## CeMg2Si2-type BaPd2As2, (1 1 3) slab
r²SCAN results
surface energy: 0.7 J/m²

## Sr2Ca2Sb2O [I4/mmm]
r²SCAN results
shear modulus: 35 GPa
Young's modulus: 85 GPa

## Cu11V6O26 [P-1]
r2SCAN+U results
free path beyond which half of the heat is carried at 300 K by the Boltzmann equation in r2SCAN+U: 24.7 nm
share of the heat-carrying phonons' scattering that is by four-phonon collisions at 300 K by the Boltzmann equation in r2SCAN+U: 12.2 %

## Ta2O5 [C2]
r2SCAN with independent particles and HSE06's gap, at 589 nm results
birefringence at 589 nm, if that lies below the direct gap: 0.288
refractive index at 589 nm, if that lies below the direct gap: 2.34